Simulation summary

We ran rev-vdW-DF2 on the band of the C-C stretch of CH3 bonded to C (mixed with the N-C stretch of CH2 bonded to C and N; the lower in wavenumber of 2 such; one mode per cell) at the reacting site after the step O-H* + Hf(NEtMe)4 → O-Hf(NEtMe)3* + HNEtMe on α-cristobalite SiO<sub>2</sub>(101) slab bearing 4.9 single silanols (≡Si-OH) per square nanometer of surface (1.6 nm² cell) (remark: not checked against measurements; the product may have lower forms) and found that its out-of-plane IR intensity per cell is 0.0 km/mol.